Simulation summary

With r2SCAN meta-GGA, we obtain for a BaSc2Te4(011) slab (P2/m) an E_surf of 0.39 J/m^2. With r2SCAN meta-GGA, we obtain for LuNi (Pnma) a transport spin polarization (negative if minority spins dominate) of 0.00 %, a smallest principal value of the plasma frequency tensor of 3.05 eV, a maximum directional plasma frequency ωp,max of 4.65 eV, a bulk resistivity times mean free path, ρ0λ of 14.0 10⁻¹⁶ Ω m², a ρλ along the best axis of 10.5 10⁻¹⁶ Ω m² and a ρ × λ (worst-case axis) of 24.4 10⁻¹⁶ Ω m². Calculations on Au2Nb (I4/mmm) with r2SCAN meta-GGA yield a K0 of 171 GPa. Calculations on Co2LaNaO5 (P2_1/m) with r2SCAN meta-GGA yield a formation energy per atom of -2.10 eV atom⁻¹. With r2SCAN meta-GGA, we obtain for Hf10SnO21 (P-1) a net magnetic moment μ of 0.00 μB per atom. Calculations on the (001) surface of BiW2S4Cl2F (P1) with r2SCAN meta-GGA yield an E_surf of 0.02 J/m^2. Calculations on a neutral N vacancy in Na2B5C2N3 (C2) (N-rich) with r2SCAN meta-GGA yield a formation enthalpy of 6.65 eV. With r²SCAN+rVV10, we obtain for Cs2K2MgIn2As4 (Pbcm) a shear modulus of 10 GPa and an elastic modulus (E) of 27 GPa. With r2SCAN meta-GGA, we obtain for Ga7O28Si8Tc (P1) a formation energy per atom of -2.49 eV atom⁻¹. Calculations on O8TlV3 (P2_1/m) with r2SCAN meta-GGA yield a shear modulus of 15 GPa and an elastic modulus (E) of 39 GPa. With r2SCAN meta-GGA, we obtain for a PS4Zr3(100) slab (C2/m) an E_surf of 0.30 J/m^2. With r2SCAN meta-GGA, we obtain for the (11-1) surface of Zr6RuO (P-1) an E_vac − EF of 4.01 eV. With r²SCAN+rVV10, we obtain for Tl(SO4)F (C2/c) a net magnetic moment μ of 0.00 μB per atom. With r2SCAN meta-GGA, we obtain for Ge2SiSn (Pna2_1) a formation energy per atom of 0.05 eV atom⁻¹. Calculations on corundum-type Mg4Nb2O9 with HSE06 hybrid DFT yield a theoretical direct band gap of 5.28 eV. With r²SCAN+rVV10, we obtain for GeRb4Si2Sn (I-4) a cell volume per atom of 35.0 Å³ per atom. Calculations on CrMg24O32V3Zn4 (C2/m) with r²SCAN+U yield a density ρ of 4.27 g/cm³ and an energy relative to the most stable decomposition products of 68 meV per atom. With r2SCAN meta-GGA, we obtain for a GeSiY2(001) slab (P2_1/m) an E_surf of 1.06 J/m^2. With r2SCAN meta-GGA, we obtain for HfIrRu2Ti2 (P-3m1) a net magnetic moment μ of 0.00 μB per atom. Calculations on F3OTlZn (Pmn2_1) with r²SCAN+rVV10 yield a density ρ of 7.21 g/cm³, an energy relative to the most stable decomposition products of 94 meV per atom and a cohesive energy Ec of 3.54 eV atom⁻¹. Calculations on KNaPtSiTe4 (I4/mcm) with the study of doping limits (r²SCAN+rVV10, against HSE06's band edges) yield an n-type doping limit (E_CBM − EF) of 1.38 eV. Calculations on Br2Po2Sr3 (R-3m) with r²SCAN+rVV10 yield a density ρ of 5.40 g/cm³, an energy relative to the most stable decomposition products of 19 meV per atom and a cohesive energy Ec of 3.98 eV atom⁻¹. With r²SCAN+U, we obtain for Li2MoO4 (R-3) a shear modulus of 18 GPa and an elastic modulus (E) of 49 GPa. With r²SCAN+rVV10, we obtain for MnW5Se12 (P-62m) a density ρ of 8.62 g/cm³, a cohesive energy Ec of 4.86 eV atom⁻¹ and a Fermi-level density of states of 0.222 per eV per atom. With r²SCAN+rVV10, we obtain for CdO5Se2 (C2/c) a density ρ of 4.96 g/cm³, an energy relative to the most stable decomposition products of -2 meV per atom and a cohesive energy Ec of 3.64 eV atom⁻¹. With r2SCAN meta-GGA, we obtain for an AlCrO8Ta2(010) slab (Imm2) an E_surf of 1.10 J/m^2. With r2SCAN meta-GGA, we obtain for the (111) surface of V3Ni10Al (C2/m) an E_vac − EF of 4.90 eV. With r2SCAN meta-GGA, we obtain for NiCoRh4O8 (F-43m) a shear modulus of 53 GPa and an elastic modulus (E) of 147 GPa. Calculations on La2Mo3O12 (C2/c) with r2SCAN meta-GGA yield a shear modulus of 29 GPa and an elastic modulus (E) of 75 GPa. With r²SCAN+D4, we obtain for CLuSc (R3m) a formation energy per atom of -0.53 eV atom⁻¹. With r2SCAN meta-GGA, we obtain for NaHf2Ta2Al13Si (P4/nmm) a density ρ of 5.82 g/cm³, an energy relative to the most stable decomposition products of 9 meV per atom and a Fermi-level density of states of 0.15 per eV per atom. With the study of a defect (r²SCAN, along one configuration coordinate), we obtain for a zirconium atom occupying a niobium lattice site in Cu15Nb4S20Ta (P-42m) a room-temperature linewidth of the acceptor emission band of 0.06 eV.